{"compound": "orthorhombic Cs₂Sb₂Si", "space_group": "Ibam", "method": "r2SCANh", "calculated energy gap [eV]": 1.4}
{"compound": "hexagonal La₂P₇Pd₁₂", "space_group": "P6̄", "method": "r2SCAN+rVV10", "ΔEf [eV per atom]": -0.8}
{"compound": "CaRh2Zn3", "space_group": "P6/mmm", "system": "(11-21) surface", "method": "PBEsol", "surface energy σ [J/m2]": 1.4}
{"compound": "triclinic AuBi₁₆O₅₆Zr₁₅", "space_group": "P1", "method": "r²SCAN", "ΔEf [eV per atom]": -2.5}